r2SCAN meta-GGA run on Sr₂Co₂ScN₃ (No. 10) finished: maximum on-site magnetic moment = 1.32 μB, energy of the lowest non-ferromagnetic order relative to the ferromagnetic state = -294 meV per magnetic atom
r2SCAN meta-GGA run on MnCrHf4Nb2N6 (P4mm) (remark: the magnetic order is undecided) finished: maximum on-site magnetic moment = 2.70 μB, magnetisation μ_0M = 0.00 T, absolute value of the spin polarization at E_F = 0.00 %
r²SCAN+rVV10 run on Sr₆(O₂)₇ (No. 12) finished: maximum on-site magnetic moment = 0.57 μB, magnetisation μ_0M = 0.00 T
r²SCAN+U run on RbVF₃ (No. 185) finished: maximum on-site magnetic moment = 2.21 μB, magnetisation μ_0M = 0.00 T, energy of the lowest non-ferromagnetic order relative to the ferromagnetic state = -103.6 meV per magnetic atom
r2SCAN meta-GGA run on CoRhIr2 (P4mm) finished: maximum on-site magnetic moment = 2.05 μB, magnetisation μ_0M = 0.50 T, absolute value of the spin polarization at E_F = 25 %, energy of the lowest non-ferromagnetic order relative to the ferromagnetic state = 6.6 meV per magnetic atom
r2SCAN meta-GGA run on NaBaMnRuO6 (F-43m) finished: maximum on-site magnetic moment = 2.36 μB, magnetisation μ_0M = 0.01 T, energy of the lowest non-ferromagnetic order relative to the ferromagnetic state = -202 meV per magnetic atom
r²SCAN+rVV10 run on Mn₂NbGa (No. 225) finished: maximum on-site magnetic moment = 3.37 μB, magnetisation μ_0M = 1.08 T, absolute value of the spin polarization at E_F = 5 %, energy of the lowest non-ferromagnetic order relative to the ferromagnetic state = 91 meV per magnetic atom
r2SCAN meta-GGA run on Ba₃Y₂P₄ (No. 148) (remark: the magnetic order is undecided) finished: maximum on-site magnetic moment = 0.03 μB, magnetisation μ_0M = 0.01 T, absolute value of the spin polarization at E_F = 29 %
r2SCAN meta-GGA run on SrCo₂NbN₃ (No. 63) (remark: the magnetic order is undecided) finished: maximum on-site magnetic moment = 2.08 μB, magnetisation μ_0M = 0.46 T, absolute value of the spin polarization at E_F = 35 %, energy of the lowest non-ferromagnetic order relative to the ferromagnetic state = 0.0 meV per magnetic atom
r2SCAN meta-GGA run on Ti₂RuO (No. 12) finished: maximum on-site magnetic moment = 0.36 μB, magnetisation μ_0M = 0.00 T, absolute value of the spin polarization at E_F = 0.00 %, energy of the lowest non-ferromagnetic order relative to the ferromagnetic state = -6 meV per magnetic atom
r2SCAN meta-GGA run on Hf5Fe2Cu (P3m1) (remark: the magnetic order is undecided) finished: maximum on-site magnetic moment = 2.61 μB, magnetisation μ_0M = 0.30 T
r2SCAN meta-GGA run on La7B (Pmm2) (remark: the magnetic order is undecided) finished: maximum on-site magnetic moment = 0.33 μB, magnetisation μ_0M = 0.00 T, absolute value of the spin polarization at E_F = 2 %, energy of the lowest non-ferromagnetic order relative to the ferromagnetic state = -157 meV per magnetic atom
r²SCAN+rVV10 run on CuTiTeO₅ (No. 51) finished: maximum on-site magnetic moment = 0.60 μB, magnetisation μ_0M = 0.00 T, energy of the lowest non-ferromagnetic order relative to the ferromagnetic state = -2 meV per magnetic atom
r2SCAN meta-GGA run on Au2TiSi (Cmcm) finished: maximum on-site magnetic moment = 0.66 μB, magnetisation μ_0M = 0.00 T, absolute value of the spin polarization at E_F = 0.00 %, energy of the lowest non-ferromagnetic order relative to the ferromagnetic state = -17 meV per magnetic atom
r²SCAN+U run on FeMoF₆ (No. 13) finished: maximum on-site magnetic moment = 4.07 μB, magnetisation μ_0M = 0.00 T, energy of the lowest non-ferromagnetic order relative to the ferromagnetic state = -81 meV per magnetic atom
r2SCAN meta-GGA run on Co₄NiIr₅ (No. 13) finished: maximum on-site magnetic moment = 2.03 μB, magnetisation μ_0M = 0.79 T, absolute value of the spin polarization at E_F = 8 %, energy of the lowest non-ferromagnetic order relative to the ferromagnetic state = 5 meV per magnetic atom